According to r2SCAN meta-GGA, YAu<sub>8</sub>Ga<sub>2</sub> in C2/m, monoclinic has a mean Bader atomic volume of yttrium of 14.8 Å3, a mean Bader atomic volume of gold of 20.5 Å3 and a mean Bader atomic volume of gallium of 12.7 Å3.
At the r2SCAN meta-GGA level, YSc<sub>5</sub>Cu<sub>6</sub> in Immm, orthorhombic shows an imaginary dielectric function ε<sub>2</sub> (interband only) at 0.5 eV of 86, an imaginary dielectric function ε<sub>2</sub> (interband only) at 0.75 eV of 42, an imaginary dielectric function ε<sub>2</sub> (interband only) at 1 eV of 16, an imaginary dielectric function ε<sub>2</sub> (interband only) at 1.25 eV of 8.2, an imaginary dielectric function ε<sub>2</sub> (interband only) at 1.5 eV of 6.4 and an imaginary dielectric function ε<sub>2</sub> (interband only) at 2 eV of 7.9.
According to r²SCAN+U, Ca<sub>3</sub>PuTi<sub>4</sub>O<sub>12</sub> in Pm, monoclinic has a ΔH<sub>f</sub> of -3.44 eV/atom.
According to r2SCAN meta-GGA, W<sub>2</sub>Fe<sub>3</sub>Ir<sub>4</sub> in C2/m, monoclinic has a density of states at the Fermi level with spin-orbit coupling of 0.65 per eV per atom and an E<sub>coh</sub> (SOC) of 6.22 eV/atom.
At the r2SCAN meta-GGA level, Ba<sub>3</sub>Sr<sub>2</sub> in R-3m, rhombohedral shows a logarithmic volume derivative of the magnetic moment of 0.37 and a bulk modulus B of 9.2 GPa.
According to r²SCAN+rVV10, Rb2PtCl6 in Fm-3m, cubic has a mean Bader atomic volume of rubidium of 26.2 Å3, a mean Bader atomic volume of platinum of 14.1 Å3 and a mean Bader atomic volume of chlorine of 28.3 Å3.
According to r2SCAN meta-GGA, TlZnP<sub>3</sub>O<sub>9</sub> in Pbcm, orthorhombic has an electric field gradient V<sub>zz</sub> at Tl of -12.5 ×10²¹ V/m², a (V<sub>xx</sub> − V<sub>yy</sub>)/V<sub>zz</sub> at the Tl site of 0.52, an electric field gradient V<sub>zz</sub> at Zn of -2.44 ×10²¹ V/m², a (V<sub>xx</sub> − V<sub>yy</sub>)/V<sub>zz</sub> at the Zn site of 0.66, a modulus of the zinc nuclear quadrupole coupling e²Qq/h of 7.18 MHz and a highest NQR transition frequency for Zn of 2.01 MHz.
At the r2SCAN meta-GGA level, Ti<sub>5</sub>Ga<sub>2</sub>Si in I4/mcm, tetragonal shows a ΔH<sub>f</sub> of -0.53 eV/atom.